DFT results

Within SCAN, Au₃Cd [#221] is found to have a density of states within about 0.2 eV of the Fermi level of 0.304 states/eV per atom.

NiAuSn8 [C222] was studied in DFT-PBEsol, where its density of states within about 0.2 eV of the Fermi level equals 0.389 states/eV per atom.

ordered TiS₀.₅Se₁.₅ [#156] was studied in GFN1-xTB (tight binding) (remark: doubtful: it relaxed to a cell whose proportions differ from the given one's by over 8%), where its density of states within about 0.2 eV of the Fermi level equals 0.716 states/eV per atom.

selenium [#221] was studied in PBE+D4+SOC, where its density of states within about 0.2 eV of the Fermi level equals 0.479 states/eV per atom and its mean Fermi velocity equals 15.78 10⁵ m/s.